Computed values

[DFT-PBEsol] Pb2Sn4Se3Te3 (space group No. 10): lowest zone-center optical phonon frequency (negative if imaginary) = 23.40 1/cm
[PET-MAD-S 1.6+D3(BJ) (machine-learned potential)] BiSbTe3 (space group No. 10): lowest zone-center optical phonon frequency (negative if imaginary) = 39.16 1/cm
[DFT-PBEsol] KO4Br (space group No. 88): lowest zone-center optical phonon frequency (negative if imaginary) = 69.16 1/cm
[PET-OMAD-S (machine-learned potential)] HfNb2 (space group P-3m1): lowest zone-center optical phonon frequency (negative if imaginary) = 75.69 1/cm